Simulation summary

pseudomorphic Ru overlayer on bare TiN(111)-Ti, 2 ML / r2SCAN+rVV10 (remark: the slab's magnetism may be an artefact) / WF: 4.49 eV / nearest-neighbor distance from the first layer to substrate Ti: 2.71 Å / average Bader charge of the first-layer atoms: -0.54 e / top-layer spin magnetic moment per atom (Hirshfeld, absolute value): 0.00 μB / surface-layer d-band centre with respect to the Fermi level: -1.29 eV
bare, unpassivated (110) NiAl, surface Al atom (bonded to 6 Ni and 4 Al, and to O of the adsorbate; 0.1 Å above the adsorbate-free surface's top heavy atom; one of 4 alike) beside reacted O2 (split into 2 × O (on Al and Ni)), adsorbed at an areal density of 1.08/nm² / r2SCAN ΔSCF on r2SCAN+rVV10 geometries (remark: its lab check passed, but had no case like this; other products may be lower) / Al 2p3/2 relative binding energy (substrate line set to zero): 0.29 eV / Al 2p3/2 CLS in the initial-state approximation, relative to the substrate peak: 0.31 eV / ΔBE_final(Al 2p3/2) vs. substrate peak: -0.02 eV
diamond cubic Si in No. 227, Sn–N defect pair (Sn_{Si}–N_{Si}), ground-state structure at each charge state q / DFT (r2SCAN) / lowest eigenvalue of the elastic dipole tensor in charge state 0 (positive for lattice expansion): -10.7 eV / P2 (q = 0), elastic dipole tensor eigenvalue with P1 ≤ P2 ≤ P3 (positive for expansion): -10.7 eV / highest principal component of the elastic dipole tensor, P_max (charge state 0, positive for expansion of the host): 0.4 eV
(101) surface of α-cristobalite SiO₂ with 4.9 Q³ silanols per nm², reaction O-H* + SiH2I2 → O-SiHI2* + H2 (first ligand exchange), cell area 1.63 nm² / HSE06-D3(BJ)//r2SCAN+rVV10 (remark: not checked against measurements) / reactant adsorption energy (negative if bound): -0.72 eV / reaction energy from separated reactants to separated products: -1.31 eV / pre-desorption reaction energy E_rxn (vs. separated reactants): -1.39 eV / desorption energy of the gas-phase product: 0.08 eV
the reaction cyclo[CH2CH2CH2CH2CH2CH2CHCH]* → cyclo[CH2CH2CH2CHCH2CH2CHCH]* + H* on Ru(0001) / rev-vdW-DF2 (remark: this method missed its lab check) / activation energy from the adsorbed reactant: 0.77 eV / transition-state energy relative to the gas-phase reactant: -1.12 eV
an extra Ru atom in amorphous TaC, relaxed from the largest voids, mean over sites / DFT (r2SCAN) (remark: not checked against measurements; a learned potential made the glass; the glass settled further at some sites) / incorporation energy with respect to bulk Ru: -0.21 eV
rutile O₂Sn, Au at an interstitial site (Auᵢ) / r2SCAN with HSE06 band edges (remark: a lower state may be missing; a further charge may be stable) / q_min (lowest stable charge state): 0.00 e
amorphous InGaZnO₄ with a low mass density of 4.75 g cm⁻³, O atom (bonded to 1 In and 2 Ga; 2.74 Å from the defect) at an O vacancy holding two H (charge 0; as two H on metals; the missing O was bonded to 1 Ga and 2 Zn; nearest metals Ga at 1.8 Å, Zn at 2.0 Å, Zn at 2.8 Å, In at 2.9 Å and Ga at 3.7 Å) / HSE06 on r2SCAN geometries (remark: such values missed their lab check; a learned potential made the glass) / ¹⁷O QCC (C_Q): 4.70 MHz
an O vacancy near the interface of amorphous HfO2 on amorphous InGaZn4O7, 4.0 Å into the amorphous InGaZn4O7 from interface 2, at a site bonded to 1 Ga + 2 Zn / hybrid DFT (HSE06) (remark: one site in one model; a metastable level; the glass itself may hold the carrier; this method missed its lab check; includes rebonding) / vertical charge transition level above the VBM of amorphous InGaZn₄O₇ (charge +1 → 0): 3.16 eV / Franck-Condon shift in the final state of the +1 → 0 charge transition: 0.96 eV / vertical charge transition level above the VBM of amorphous InGaZn₄O₇ (charge 0 → +1): 0.62 eV / Franck-Condon shift in the final state of the 0 → +1 charge transition: 1.58 eV / ΔQ = (Σ mi ΔR_i²)^½ between charge states +1 and 0: 8.3 amu^½ Å
the reaction RhH* → Rh* + H* on Si-terminated MnP-type RhSi(011) (axes b < a < c) / optB88-vdW//rev-vdW-DF2 (remark: this method puts whole depositions too far uphill) / reaction energy with each species adsorbed separately: 0.10 eV
orthorhombic WO2 in Pnma / rev-vdW-DF2 / energy of a P21/c polymorph relative to this structure: 0.003 eV/atom
SiClI3 adsorbed on Si-terminated NiSi2(111) / RPBE//rev-vdW-DF2 (remark: the same calculation in rev-vdW-DF2 missed its lab check) / ΔE_ads (negative for stable adsorption): 0.34 eV / E_f (vs. HCl(g), SiH₄(g), HI(g), H₂(g)): -2.06 eV
single Ni atom on freestanding pristine monolayer 1T-PtSe₂, transition state for permeation through the layer / r2SCAN+rVV10 / magnitude of z relative to the sheet midplane: 0.00 Å / QB(Ni): 0.55 e / local magnetic moment on the Ni atom from Hirshfeld partitioning: 0.85 μB / net spin moment: 0 μB / minimum Ni–Se separation: 2.26 Å / minimum Ni–Pt separation: 2.34 Å
reaction Ni(CH2CHCH2)(Cp)* + H* → Ni(CH2CHCH2)* + CpH* on Ni-terminated δ-Ni2Si(100) (axes b < a < c) / RPBE//rev-vdW-DF2 (remark: this method puts whole depositions too far uphill) / reaction energy with each species adsorbed separately: -0.67 eV
fluorinated monoclinic ZrO2(-111), with 18.0 F per nm², reaction Zr* + F* + CH4(g) → Zr(CH3)* + HF(g) at a top Zr atom (originally bonded to already come out onto the surface, 6.4 Å from its site, and has 6 F), in a rebuilt form of the surface, 1.33 nm² cell / RPBE//r2SCAN+rVV10 (remark: not checked against measurements; includes a rearrangement of the surface; the surface has many rebuilt forms, and lower ones may exist; the surface is metastable, as it has a lower form) / ΔE_uptake of the ligand: 4.38 eV
gas-phase reaction Ir(hfac)(cod) + H2 → IrH(cod) + Hhfac, cod: 1,5-cyclooctadiene, hfac: hexafluoroacetylacetonato / ωB97M-V//PBE0-D3(BJ) (remark: not checked against measurements; the saddle lies below the separated products; oxidative addition wasn't searched) / enthalpy of activation, ΔH‡, at T = 298 K for a single step, with separated reactants as the zero of enthalpy: 105.1 kJ mol⁻¹ / Gibbs free energy of activation at 298 K and 1 bar (one step, relative to separated reactants): 137 kJ mol⁻¹ / Gibbs free energy of activation at 500 K and 1 bar (one step, relative to separated reactants): 160 kJ mol⁻¹ / Gibbs free energy of activation at 700 K and 1 bar (one step, relative to separated reactants): 185 kJ mol⁻¹
CoH(PF₂)(PF₃)₂(a) → CoH(PF₃)₂(a) + PF₂(a), CoAl(110), Al/Co termination / harmonic transition-state theory on rev-vdW-DF2 (remark: this method missed its lab check on barriers; the program warned about an electronic state) / log10 of the forward rate constant in s⁻¹ at 200 °C: 5.7 / log10 of the forward rate constant in s⁻¹ at 300 °C: 7.0 / log10 of the forward rate constant in s⁻¹ at 400 °C: 7.9 / base-10 logarithm of the per-site reverse rate constant in s⁻¹ at 300 °C and unit coverages: 6.9
dissociation of adsorbed Cp into adsorbed cyclo[CCHCHCHCH] and an adsorbed H atom on Mo(110) / RPBE//rev-vdW-DF2 / activation energy from the adsorbed reactant: 0.78 eV
tetragonal Cu₂Sb in No. 129, at the r2SCAN equilibrium geometry / LAK / ρλ along the a axis at constant λ: 10.6 ×10⁻¹⁶ Ω m² / resistivity–mean free path product for transport along c, constant-λ approximation: 15.2 ×10⁻¹⁶ Ω m² / resistivity × mean free path (constant MFP, based on direction-averaged conductivity): 11.8 ×10⁻¹⁶ Ω m²
a-InGaZnO (In:Ga:Zn = 5:1:6), O atom (bonded to 2 In, 1 Ga and 1 Zn at 1.87 to 2.30 Å), defect-free, melt-quenched sample 4 / LAK on r2SCAN geometries (remark: such values missed their lab check; a learned potential made the glass) / ¹⁷O QCC (C_Q): -2.48 MHz
amorphous Si3N4 with 4.3 NH2 and 4.3 NH per nm², reaction N-H* + MoO2Br2 → N-MoO2Br* + HBr at a full inhibitor layer of acetylacetone (enol) (bound by Hacac + NH2* → C5H7O2* + NH3; 3.4 per nm²), 1.16 nm² cell, gas at 10 Pa / transition-state theory on rev-vdW-DF2//r2SCAN+rVV10 (remark: not checked against measurements; a higher saddle may lie on the way; an unconfirmed saddle; its edge-sharing tetrahedra may be unusually reactive; one patch of a glass that a learned potential made; the slab has a lower form; with estimated vibrations) / activation energy of the reaction from the adsorbed state, from the local Arrhenius slope at 400 °C: 2.45 eV / log10(k/s⁻¹) from the adsorbed state at 400 °C: -5.1 / log10 of the probability of reaction per gas-surface collision at 400 °C: -16.5
V_O near the a-Al₂O₃/a-In₃GaZn₂O₈ interface, site in the amorphous In₃GaZn₂O₈ film, 2.6 Å off interface 1, bonds to 3 indium and 1 zinc / DFT (r2SCAN) (remark: one site in one model; a metastable level in HSE06; the glass itself may hold the carrier; not converged with the cell's size; the same calculation in HSE06 missed its lab check) / ε(+1/0) − E_VBM, a-In₃GaZn₂O₈: 1.12 eV
Ga-doped wurtzite Al₀.₇₅Sc₀.₂₅N with Ga on 8.33% of cation sites, (0001) monodomain film, in-plane biaxial strain +1%, a single quasi-random Al₃₂Sc₁₂Ga₄N₄₈ configuration / DFT (PBEsol) (remark: not checked against measurements) / elastic tensor component C11: 299 GPa / elastic tensor component C12: 137 GPa / elastic tensor component C13: 124 GPa / elastic tensor component C33: 207 GPa / elastic tensor component C44: 101 GPa
B1 MgO, Y substituting for Mg (Y_{Mg}), ground-state structure at each charge state q / DD-r2SCAN (remark: not checked against measurements) / isotropic elastic dipole in charge state +1 with the Fermi level at the VBM (positive for lattice expansion): 14.4 eV
amorphous Ga-Zn oxide (Ga:Zn = 5:1), Ga atom (neighbours O at 1.82, 1.83, 1.87 and 1.88 Å; nearest metal Ga at 2.97 Å; 4.37 Å from the defect) at an O vacancy (charge +1; the missing O was bonded to 3 Ga; nearest metals Ga at 1.8 Å, Ga at 1.9 Å, Ga at 2.9 Å, Zn at 3.7 Å and Ga at 3.7 Å) / LAK on r2SCAN geometries (remark: not checked against measurements; a learned potential made the glass; the isotropic part lacks core polarization; this form is never the stable one in HSE06) / ⁶⁹Ga isotropic hyperfine coupling constant: 53.1 MHz / ⁶⁹Ga principal hyperfine coupling (smallest in magnitude): 50.1 MHz / ⁶⁹Ga hyperfine tensor eigenvalue of second-largest magnitude: 50.4 MHz / principal ⁶⁹Ga HFCC (largest in magnitude): 59.0 MHz
clean (111) surface of copper, C atom (in C8H8O2Ru; bonded to 2 H and 2 C; one of 2 alike) of reacted tricarbonyl(1,3-cyclohexadiene)ruthenium (split into C8H8O2Ru (on Cu) and CO (on Cu)), adsorbed at an areal density of 1.14/nm² / PBEsol ΔSCF on r2SCAN+rVV10 geometries (remark: not checked against measurements; other products may be lower; the hole is probably overscreened in this small cell; a charge-transfer final state, so the main line may lie higher) / core-level C 1s binding-energy shift (relative to C bonded to 2 H and 2 C in gaseous Ru(chd)(CO)3, after adding the adsorbate-free surface's work function): -0.83 eV
tetragonal (P42/nmc) HfO2 with Ce on 6.25% of the cation sites, clamped to the polar phase's (001) plane at -1% biaxial strain, in its own lowest orientation, one quasi-random Hf30Ce2O64 cell / DFT (PBEsol) (remark: not checked against measurements) / shortest pseudocubic lattice parameter: 4.995 Å / pseudocubic lattice parameter bpc, with apc ≤ bpc ≤ cpc: 5.089 Å / long-axis lattice parameter of the pseudocubic cell: 5.195 Å
single gas-phase pair of neutral Tl and Bi atoms, different orbitals for different spins, lowest state found / scalar-relativistic r2SCAN / net number of unpaired electrons at 1.8 Å: 0.00 / net number of unpaired electrons at 2 Å: 0.00 / net number of unpaired electrons at 2.2 Å: 2 / net number of unpaired electrons at 2.4 Å: 2 / net number of unpaired electrons at 2.6 Å: 2
Si-Si bond cleavage in Si(SiH₃)₂(OH)-SiH₃ (a cluster model of silicon) by H₂F₃⁻ in aqueous solution, 3 additional explicit water molecules, 1 M etchant, associative mechanism / ωB97M-V/C-PCM//B3LYP-D4 (remark: this method missed its lab check) / Gibbs free energy of activation ΔG‡ at 25 °C for the greatest climb from the reactants or any previously reached minimum: 82.5 kJ mol⁻¹ / per-bond log10 TST rate (rate in s⁻¹) for 1 M etchant at T = 25 °C: -1.7
Al(CH₂CHCH₂)(C₂H₅)(a) → Al(CH₂CHCH₂)(a) + C₂H₅(a), IrAl(110), Al/Ir termination / harmonic transition-state theory on r2SCAN+rVV10//rev-vdW-DF2 (remark: the same calculation in rev-vdW-DF2 missed its lab check on barriers) / log10 of the forward rate constant in s⁻¹ at 200 °C: 1.6 / log10 of the forward rate constant in s⁻¹ at 300 °C: 3.5 / log10 of the forward rate constant in s⁻¹ at 400 °C: 4.8 / base-10 logarithm of the per-site reverse rate constant in s⁻¹ at 300 °C and unit coverages: 7.4
NiSi in Pnma, Si migration by the vacancy mechanism, self-diffusion, axes b < a < c, rich limits set by the pure elements or spontaneous vacancies, ignoring other compounds / PBEsol on r2SCAN geometries (remark: the same calculation in r2SCAN missed its lab check; diffusion in real samples may be far faster) / diffusion activation energy at the equilibrium vacancy concentration under Ni-rich conditions: 2.47 eV / diffusion activation energy at the equilibrium vacancy concentration under Si-rich conditions: 3.65 eV
Lu/Ta co-doped orthorhombic Pbcn Hf₀.₅Zr₀.₅O₂ with 12.5% Lu and 12.5% Ta on the cation sites, stress-free, Hf₁₂Zr₁₂Lu₄Ta₄O₆₄ SQS supercell, one configuration / DFT (PBEsol) (remark: not checked against measurements) / shortest pseudocubic lattice parameter: 4.938 Å / pseudocubic lattice parameter bpc, with apc ≤ bpc ≤ cpc: 5.211 Å / long-axis lattice parameter of the pseudocubic cell: 5.717 Å